First-principles data

With HSE06 hybrid DFT, we obtain for NaLiAl2Se4 (I-4) a computed bandgap energy of 3.92 eV.
With HSE03, we obtain for TaTe<sub>3</sub> (P2<sub>1</sub>/m, No. 11) a computed bandgap energy of 0.00 eV.
With PBEsol+DMFT, we obtain for a (1 1 0)-oriented surface of ZrPd<sub>2</sub>In (P4/mmm, No. 123) (4.8-Å-thick slab) a computed bandgap energy of 0.00 eV. In the lab, bulk ZrPd2In (Heusler, Fm-3m) shows a band gap of 0 eV (a metal, no gap).
With sX-LDA, we obtain for ordered BeZn<sub>0.5</sub>Hg<sub>0.5</sub>S<sub>2</sub> (Pm, No. 6) a computed bandgap energy of 2.33 eV.